| formula | space group | case | theory | remark | formation energy [eV] |
|---|---|---|---|---|---|
| Ba3Pt7Pd2 | C2/m | neutral Ba interstitial, 36-atom cell, from the pure elements | HSE | doubtful: it includes the strain energy of another functional's geometry | 3.1 |
| tetragonal CaAuBi2 | P4/nmm, No. 129 | neutral antisite bismuth on the gold sublattice, 32-site supercell, all Δμ = 0 relative to the elemental phases | BEEF-vdW | doubtful: it includes the strain energy of another functional's geometry | 1.0 |